First-principles data

Ru2NbAl in Fm-3m by r²SCAN → shear modulus G 135 GPa, Young's modulus E 343 GPa, Poisson ratio (ν) 0.27, mass per unit volume 9.18 g cm⁻³, bulk modulus 248 GPa, universal anisotropy factor AU 0.02
K₃Eu(PO₄)₂ in P2₁/m by r²SCAN → shear modulus G 31.1 GPa, Young's modulus E 78.9 GPa, Poisson ratio (ν) 0.27, mass per unit volume 3.84 g cm⁻³, bulk modulus 55.3 GPa, universal anisotropy factor AU 0.40